- glassy InGaZnO4, In atom (bonded to 5 O; 2.96 Å from the defect) at an O vacancy holding two H (charge +2; as one H on metal and a hydroxyl; the missing O was bonded to 1 In, 1 Ga and 1 Zn; nearest metals Zn at 1.9 Å, Ga at 2.0 Å, In at 2.5 Å, Ga at 2.7 Å and Ga at 3.1 Å): r²SCAN (remark: such values missed their lab check, which had only other elements; a learned potential made the glass) indium-115 quadrupolar coupling C_Q 174 MHz, asymmetry ηQ of the quadrupole coupling tensor 0.77
- amorphous TiO2 with 4.1 OH per nm², MoO2Cl2 adsorbed on a full inhibitor layer of butanethiol (bound by BuSH + OH* → C4H9S* + H2O; 2.7 per nm²), 1.46 nm² cell: r²SCAN+rVV10 (remark: not checked against measurements; one patch of a glass that a learned potential made) molecular ΔE_ads (negative for binding) -1.31 eV
- the gas-phase ion-pair formation e⁻ + Al(OiPr)3 → Al(OiPr)2⁻ + OiPr⁺ (rearranged) + e⁻: ωB97M-V//ωB97X-D3(BJ) (remark: not checked against measurements) 0 K thermochemical threshold energy 8.98 eV
- vacuum-separated HfO2 (001) slab containing 6 cation planes and constructed from the non-centrosymmetric orthorhombic structure (space group Pca2_1), [001] polar axis, 1×2 in-plane cell, 3 F⁻ per 52 Å² cell added to the positive side, each paired with one F replacing O on the negative side: one-shot HSE06 on r²SCAN+rVV10 orbitals and geometries (remark: not checked against measurements; it may have no barrier to the lower form; only metastable; the k-mesh can miss a band edge) electron affinity of the P+ face measured from the bulk EC 2.22 eV, electron affinity χ of the negatively poled surface, referenced to the bulk conduction band minimum 2.82 eV
- non-crystalline In–Ga–Zn oxide with [In]:[Ga]:[Zn] = 4:2:3, O atom (bonded to 1 In and 2 Zn; 3.63 Å from the defect) at an O vacancy (charge +2; the missing O was bonded to 2 In, 1 Ga and 1 Zn; nearest metals Ga at 2.1 Å, In at 2.4 Å, In at 2.5 Å, Zn at 2.7 Å and In at 3.0 Å): LAK on r²SCAN geometries (remark: such values missed their lab check; a learned potential made the glass) electric quadrupole coupling constant C_Q of the O-17 nucleus 5.24 MHz
- Ni(MeCp)2 adsorbed on bare Cu(111), coverage 1.14 per nm², intact: r²SCAN+rVV10 length of the shortest adsorbate-to-surface C-Cu bond 2.42 Å, largest change in Ni-C bond length on adsorption -0.029 Å, largest change in carbon-carbon bond length on adsorption 0.014 Å
- layered hexagonal phase of AlN with an yttrium cation fraction of 16.7%, constrained to stay flat, εxx = εyy = 0% referred to the wurtzite phase's (0001) plane, one SQS realization, Al40Y8N48: r²SCAN+rVV10 (remark: not checked against measurements) energy relative to the wurtzite film 399.2 meV per formula unit
- an isolated pair of neutral Pd and I atoms, lowest electronic state found, positive if the I end is positive: scalar-relativistic r²SCAN dipole at 1.4 Å internuclear separation -0.99 D, dipole at 1.5 Å internuclear separation -1.36 D, dipole at 1.6 Å internuclear separation -1.57 D, dipole at 1.8 Å internuclear separation -1.78 D, dipole at 2 Å internuclear separation -1.97 D, dipole at 2.2 Å internuclear separation -2.30 D
- amorphous SiO2 surface bearing 4.1 OH groups per nm², trichloro(cyclopentadienyl)hafnium adsorbed on a full inhibitor layer of bis(dimethylamino)dimethylsilane (bound by SiMe2(NMe2)2 + H* → SiC4H12N* + C2H7N; 2.1 per nm²), at a gas pressure of 10 Pa, in a 1.45 nm² simulation cell: transition-state theory on optB88-vdW//r²SCAN+rVV10 (remark: not checked against measurements; one patch of a glass that a learned potential made; the slab has a lower form; with estimated vibrations) base-10 logarithm of the equilibrium fractional coverage of the intact adsorbate at 250 °C, without reactions -5.1
- bare Si(100), with buckled dimers (p(2×2)), C atom (bonded to 2 H, C and S) of intact adsorbed EtSH, coverage 0.85 per nm²: PBEsol ΔSCF on r²SCAN+rVV10 geometries (remark: its lab check passed, but had no case like this; at best metastable, as a reacted form is lower; less sure, as electrons probably drifted into a level that the hole pulls down) C 1s binding energy (referenced to the vacuum level of the adsorbate-free surface, calibrated to one measured line) 290.64 eV
- AlN (aluminum nitride), H–H defect pair (H_i–H_i), charge -1, spin 1/2, about C3v symmetry, nucleus: Al with 4 N at 1.84 to 1.91 Å, 3.97 Å from the atom with the most spin, mean of 3 alike: HSE (remark: this charge is never the stable one) aluminum-27 nuclear quadrupole coupling eQV_zz/h 2.81 MHz, asymmetry of the EFG tensor 0.85, Voronoi spin population of the atom 0.015 electrons, s-orbital spin population in the atom's PAW sphere 0.005 electrons, p-orbital spin population in the atom's PAW sphere 0.009 electrons, atomic d spin population ρd (PAW sphere) 0.002 electrons
- amorphous ZrO2, one Ar atom, at one cell's lowest site, centred 1.65 Å from the nearest atom of the undisturbed glass, closest contact Ar to O 2.69 Å: r²SCAN on r²SCAN+rVV10 geometries (remark: not checked against measurements; a learned potential made the glass; bonds of the glass change) energy of solution from the gas phase (negative if energetically favourable) 2.19 eV
- beta-silicon nitride, O–P defect pair (O_i–P_Si), charge-state-specific ground-state geometry: r²SCAN (remark: not checked against measurements) (0/-1) level relative to the valence band maximum 1.06 eV, pressure coefficient of ε(0/-1) − EV 0 meV/GPa, shift per unit pressure of the (0/-1) trap depth measured from the conduction band edge, EC − ET 14 meV/GPa
- SrTl2 (P63/mmc), r2SCAN structure: GGA-PBEsol ⟨vF⟩ 6.60 ×10⁵ m/s
- amorphous In-Ga oxide (In:Ga = 1:5), O atom (bonded to 1 In and 3 Ga; 3.97 Å from the defect) at an O vacancy holding one H (charge -1; as H on metal; the missing O was bonded to 3 Ga; nearest metals Ga at 1.9 Å, Ga at 2.0 Å, Ga at 2.6 Å, Ga at 3.2 Å and Ga at 3.4 Å): HSE06 on r²SCAN geometries (remark: such values missed their lab check; a learned potential made the glass; metals trap two of the electrons, and in HSE06 such forms are almost never as stable as charge +1) electric quadrupole coupling constant C_Q of the O-17 nucleus 1.62 MHz
- gaseous RuCl3(NH2)⁻, quartet, anion of: amidotrichlororuthenium: ωB97M-V//ωB97X-D3(BJ) (remark: a ground state's spin is unsure) electronic energy difference E(doublet) − E(quartet) 0.06 eV
- amorphous Al2O3 with 7.2 OH per nm², reaction [C2H5O]* + HfCl4 → Cl* + [C2H5O]HfCl3 at a full inhibitor layer of ethanol (bound by EtOH + OH* → C2H5O* + H2O; 5.4 per nm²), 1.11 nm² cell, gas at 10 Pa: transition-state theory on optB88-vdW//r²SCAN+rVV10 (remark: not checked against measurements; from a constrained structure, not a true saddle; one patch of a glass that a learned potential made; the slab has a lower form; with estimated vibrations) Arrhenius activation energy for reaction from the adsorbed state (250 °C) 0.49 eV, log10 k_fwd (k_fwd in s⁻¹, adsorbed reactant) at 250 °C 8.4, base-10 logarithm of the reactive sticking coefficient, 250 °C -0.3
- BaPdSi (P213), r2SCAN structure: r²SCAN+SOC product of bulk resistivity and electron mean free path, ρ₀λ, for constant mean free path 46.5 ×10⁻¹⁶ Ω m²
- 4-layer stack of H-MoTe2 in AbA CaC BcB CbC stacking, registry given bottom first, anions in caps: r²SCAN+rVV10 (remark: not checked against measurements) mean on-site electrostatic potential of layer 2 with respect to that of layer 1 (layers labeled from the bottom) 57.2 mV, transferred electron density Δn from layer 1 (lower) to layer 2 (upper) -1.64 ×10¹² cm⁻², mean on-site electrostatic potential of layer 3 with respect to that of layer 2 (layers labeled from the bottom) 51.9 mV, transferred electron density Δn from layer 2 (lower) to layer 3 (upper) -1.61 ×10¹² cm⁻², mean on-site electrostatic potential of layer 4 with respect to that of layer 3 (layers labeled from the bottom) -5.4 mV, transferred electron density Δn from layer 3 (lower) to layer 4 (upper) 0.09 ×10¹² cm⁻²
- aqueous oxidation of the Si-Si bond of SiH-Si across the dimer of a nine-atom cage cut from Si(100) and capped with H (a cluster model of silicon) by HO2⁻, stepwise oxidative pathway, 1 M etchant, 3 added explicit waters: ωB97M-V/C-PCM//B3LYP-D4 (remark: this method missed its lab check; the change with temperature is unreliable) log10 of the reaction rate per bond in 1/s from the Eyring equation at 80 °C with 1 M etchant 5.5
- SrRu2P2 (I4/mmm, #139), r2SCAN lattice parameters and atomic positions: HSE ⟨vF⟩ 7.16 ×10⁵ m/s
- free-standing wurtzite (P6_3mc) GaN(10-10) slab with 6 cation layers, double-sided adsorption, 1 H2O per side per (2×1) cell of 33 Å²: r²SCAN+rVV10 (remark: not checked against measurements) excess energy over bulk wurtzite (space group P63mc) and isolated H2O at 0 K 134.9 meV per cation
- ZnO (P63mc), interstitial Li at the I1 stacking fault on (0001), charge +1: r²SCAN (remark: not checked against measurements) minimum segregation energy over sites in the planar fault, for the side of the polar fault on which the defect has the lower energy, negative if bound to the fault -0.240 eV
- HfO2:Ce (Pca2₁, Ce on 6.25% of cation sites), (001) layer strained biaxially by -1%, random alloy modelled by a single Hf30Ce2O64 SQS, no domain walls, long axis as 1 and polarization direction as 3, fluorite taken as the nonpolar reference: r²SCAN+rVV10 (remark: not checked against measurements) elastic stiffness constant C11 432 GPa, elastic stiffness constant C22 415 GPa, elastic stiffness constant C33 414 GPa, elastic stiffness constant C23 147 GPa, elastic stiffness constant C13 136 GPa, elastic stiffness constant C12 182 GPa
- elementary step SiH2Cl* → SiHCl* + H* at the Ni/Si-terminated (111) surface of NiSi: optB88-vdW//rev-vdW-DF2 (remark: not checked against measurements) reaction energy with each species adsorbed separately -0.44 eV
- the reaction Ti(N(CH3)2)4(g) + 13 AlH(CH3)2(g) → Al3Ti(s) + 4 Al(N(CH3)2)(CH3)2(g) + 6 Al(CH3)3(g) + 13/2 H2(g): CCSD(T) with measured sublimation enthalpies and rev-vdW-DF2's formation energy of the solid reaction enthalpy at 298 K -7.32 eV
- tellurantimony (antimony(III) telluride), interstitial Ti atom (Ti_i): r²SCAN+rVV10 minimum Ti–Te interatomic distance in charge state +3 2.67 Å
- one Re atom on a free-standing 1H-MoS2 monolayer with a top-bottom S vacancy pair at the closest possible separation: RPBE on r²SCAN+rVV10 geometries (remark: the same calculation in r2SCAN+rVV10 missed its lab check) energy of the most strongly bound site measured from the adatom state on the pristine sheet -2.50 eV, energy change from an adatom on the pristine sheet to the transition state for crossing the sheet -0.07 eV
- an extra Cu atom in amorphous Zn2SiO4, charge +2, mean over cells: PBEsol on r²SCAN geometries (remark: not checked against measurements; a learned potential made the glass; a lower path may be missing) effective migration barrier over 10 Å, measured from the lowest site 2.02 eV
- defect-free O site near the all-amorphous interface of Al2O3 on In3GaZn2O8, 3.9 Å into the amorphous In3GaZn2O8 from interface 1, total charge +1, reaction: O-H → H on another O, sought towards the channel's middle: r²SCAN + transition-state theory with a kT/h prefactor (remark: one path at one site in one model; may include a change elsewhere in the stack; not checked against measurements) log10 kf (kf in s⁻¹, ZPE-corrected) at 125 °C 1.4, log10 kf (kf in s⁻¹, ZPE-corrected) at 400 °C 6.3
- surface step CH2CHCHCH2O* + O* → CH2CHCCH2O* + OH* on the (10-15) face of ruthenium: r²SCAN+rVV10//rev-vdW-DF2 (remark: not checked against measurements) reaction energy with each species adsorbed separately 0.26 eV
- Al2Ti (Cmmm, #65), Al–Ti vacancy pair, a < b setting: PBEsol + transition-state theory with r²SCAN vibrations (remark: the same calculation in r2SCAN missed its lab check on diffusion in compounds; a lower path may exist) log₁₀ of the defect's own diffusivity parallel to b (cm²/s, not multiplied by defect concentration) at 300 °C -14.9